Simulation summary

Sr3BaS4 (space group Pm-3m) was studied in DD-RSH-CAM, where its theoretical bandgap energy equals 4.09 eV. K2TlVSe4 (space group I-42m) (uniaxial strain ∥ [001]: -2%) was studied in r2SCAN, where its theoretical bandgap energy equals 1.46 eV.